DFT results

According to PET-MAD-S 1.6+D3(BJ) (machine-learned potential), ordered Zn0.75Hg0.25Se in #215 has an energy of mixing from ZnSe and HgSe in the F-43m structure of 16.07 meV/atom.